Calculated properties

r2SCAN+rVV10 gives the etch step (*Ge)3GeH + HBr(g) → (*Ge)3GeBr + H2(g) (HBr replacing H) on H-terminated Ge(111) (one H per surface Ge atom) (simulation cell of 1.25 nm²) a d(Ge–Br) of the new bond in the product of 2.36 angstrom.